Simulation summary

Compound  System  Method  Remark  Result
HCOOH(a) → COOH(a) + H(a) on Ru(0001) precovered with 1.3 2,4-dimethylpentadienyl/nm²  1.59 nm² cell, dmpd: 2,4-dimethylpentadienyl  optB88-vdW//rev-vdW-DF2  the same calculation in rev-vdW-DF2 missed its lab check on clean surfaces' barriers; the saddle has no imaginary mode on a rigid slab  activation barrier from the adsorbed reactant 0.35 eV; reverse activation barrier from the separately adsorbed products 0.94 eV
dissociation of adsorbed CH₃OH into adsorbed CH₂OH and H on Rh(211) with 1.7 preadsorbed Cp ligands per nm²  1.78 nm² cell  RPBE//rev-vdW-DF2  the search may have missed a lower arrangement of the layer  activation barrier from the adsorbed reactant 0.67 eV; reverse activation barrier from the separately adsorbed products 0.94 eV
decomposition step of surface-bound cyclic C(CH₂O)CHCHCHCH to cyclic C(CHO)CHCHCHCH plus adsorbed H on Ir(100)  -  rev-vdW-DF2  this method missed its lab check  activation barrier from the adsorbed reactant 0.70 eV
the reaction MoCp(CO)2(NO)* → MoCp(CO)(NO)* + CO* on Mo(111)  -  optB88-vdW//rev-vdW-DF2  the same calculation in rev-vdW-DF2 missed its lab check; an adsorbate's ring lies on the surface, and has nearly left its metal; it probably has a faster way to split  activation barrier from the adsorbed reactant 0.12 eV
reaction H2* → 2 H* on Al-terminated RuAl(100) precovered with 20.5 H per nm²  1.07 nm² cell  r2SCAN+rVV10//rev-vdW-DF2  the same calculation in rev-vdW-DF2 missed its lab check on clean surfaces' barriers  activation barrier from the adsorbed reactant 1.63 eV; reverse activation barrier from the separately adsorbed products 1.12 eV; energy of the transition state relative to the gas-phase reactant 1.18 eV; energy of the transition state less that on the clean surface, both relative to the gas 0.38 eV
the reaction CoCp(CO)2* → CoCp(CO)* + CO* on Si-terminated CoSi2(111) precovered with 3.4 (Cp) per nm²  1.49 nm² cell  RPBE//rev-vdW-DF2  the barrier may be far too high, as the path may not begin at the reactant's lowest pose; the layer rearranges into a higher form than its reference, and a lower one may exist; the search may have missed a lower arrangement of the layer; the reactant is unbound in this method, so this means little  activation barrier from the adsorbed reactant 2.58 eV
reaction Al(CH3CH(CH2)CH3)3Cl* → Al(CH3CH(CH2)CH3)3* + Cl* on Al/Cu-terminated θ-CuAl2(101)  -  optB88-vdW//rev-vdW-DF2  the same calculation in rev-vdW-DF2 missed its lab check  activation barrier from the adsorbed reactant 0.55 eV
the reaction Mo(cyclo[CCHCHCHCH])* → Mo* + cyclo[CCHCHCHCH]* on Mo/Si-terminated tetragonal MoSi2(110)  -  r2SCAN+rVV10//rev-vdW-DF2  the same calculation in rev-vdW-DF2 missed its lab check; DFT didn't follow the whole path  activation barrier from the adsorbed reactant 2.16 eV
reaction Al(CH3CH(CH2)CH3)3* → Al(CH3CH(CH2)CH3)2* + CH3CH(CH2)CH3* on Al/Ni-terminated NiAl(110) precovered with 3.0 (EtCp) per nm²  1.64 nm² cell  r2SCAN+rVV10//rev-vdW-DF2  the same calculation in rev-vdW-DF2 missed its lab check on clean surfaces' barriers; only an estimate, as no saddle converged  activation barrier from the adsorbed reactant 3.04 eV; energy of the transition state relative to the gas-phase reactant 2.09 eV
elementary step *Al(N(CH₃)₃) → *Al + *N(CH₃)₃ over Pt(111)  -  optB88-vdW//rev-vdW-DF2  the same calculation in rev-vdW-DF2 missed its lab check  activation barrier from the adsorbed reactant 1.43 eV